[PET-MAD-S 1.6 (machine-learned potential)] cadmium zirconium nitride (CdZrN2) (space group R-3m): softest optical mode frequency at q = 0 (negative if unstable) = 90.92 cm⁻¹
[DFT (PBE)] GaAlAsSb (space group R3m): softest optical mode frequency at q = 0 (negative if unstable) = 52.06 cm⁻¹
[PET-MAD-S 1.6 (machine-learned potential)] HfTiCSi (space group Pmc21): softest optical mode frequency at q = 0 (negative if unstable) = 129.0 cm⁻¹
[EAM (force field)] Fe-Co-Au compound Fe2CoAu (space group Pmmm) (remark: doubtful: it relaxed to a cell whose proportions differ from the given one's by over 8%): softest optical mode frequency at q = 0 (negative if unstable) = 84.08 cm⁻¹
[SevenNet-0 (machine-learned potential)] Mo2AsP (space group Pmn21): softest optical mode frequency at q = 0 (negative if unstable) = 82.64 cm⁻¹
[DFT (PBEsol)] In4AlP3As2 (space group R3m): softest optical mode frequency at q = 0 (negative if unstable) = 33.34 cm⁻¹
[DFT (PBE)] RuSeTe (space group Pmn21): softest optical mode frequency at q = 0 (negative if unstable) = 106.8 cm⁻¹
[PET-MAD-S 1.6 (machine-learned potential)] Ti2Al2CN (space group Imm2): softest optical mode frequency at q = 0 (negative if unstable) = 190.8 cm⁻¹
[PET-OMat-S (machine-learned potential)] ScTaB2 (space group Pmn21): softest optical mode frequency at q = 0 (negative if unstable) = 146.3 cm⁻¹
[SevenNet-l3i5 (machine-learned potential)] yttrium vanadium silicide (YVSi2) (space group Pmc21): softest optical mode frequency at q = 0 (negative if unstable) = 98.96 cm⁻¹
[PET-OMAD-S (machine-learned potential)] Ga2AlPAs2 (space group P3m1): softest optical mode frequency at q = 0 (negative if unstable) = 51.82 cm⁻¹
[PET-OMAD-S (machine-learned potential)] zirconium titanium niobium nitride (Zr2Ti2NbN5) (space group Immm): softest optical mode frequency at q = 0 (negative if unstable) = -40.19 cm⁻¹